At the r2SCAN meta-GGA level, RbAc5P4Te2 (P-3m1) shows a shear elastic modulus of 30 GPa and a modulus of elasticity of 74 GPa.
According to r2SCAN meta-GGA, TiRu2OsAl2 (Cmmm) has a shear elastic modulus of 115 GPa and a modulus of elasticity of 296 GPa.
At the r2SCAN+rVV10 level, Sr2GaAl (P63/mmc) shows a ΔH_f of -0.37 eV/atom.
According to G0W0 from r2SCAN, TlGa2(BO3)3 (P-62c) has a calculated G₀W₀ quasiparticle band gap of 4.39 eV.